Computed values

formula; symmetry; case; theory; result
RuPt4Pd3; I4/mmm; -; r²SCAN+SOC; density of states within about 0.4 eV of the Fermi level 1.324 states/eV per atom
rhombohedral Ti2Pd2Sn; No. 166; -; r²SCAN+D3(BJ)-ATM; "density of states within about 0.2 eV of the Fermi level 0.498 states/eV per atom; spin polarisation near the Fermi level 67.62 %; largest spin moment on one atom 0.900 μB"
Bi2Si3O9; P63/m; Nb substituting for Bi, 1 in 4; PBEsol; "net spin moment of the cell 1.998 μB; largest spin moment on one atom 1.298 μB"
monoclinic W5MoIr5Cu; No. 6; Re-for-W substitution (site 5 of 5), substituted fraction x = 1/10; r2SCAN; "lattice constant a 5.558 Å; lattice constant b 4.427 Å; lattice constant c 7.284 Å; mean distance from the doped site to its 12 nearest neighbours 2.725 Å; change in volume per atom -0.376 %"